First-principles data

3C-SiC (space group F-43m), Ta on Si's site, in the growth that favours it most, with chemical potentials relative to the elements of -1.35 eV for Ta and -0.59 eV for Si by r2SCAN with HSE06 band edges (remark: not checked against measurements) => formation energy E_f of the defect with charge +1 for a Fermi level at the top of the valence band 1.54 eV, defect formation energy at mid-gap 2.65 eV
a vacancy of Zr in free-standing monolayer ZrNCl (β) by dielectric-dependent range-separated hybrid r2SCAN => most stable charge state for EF at midgap 0.00 e, highest thermodynamically stable charge state 2 e, q_min (stable charge states) -2 e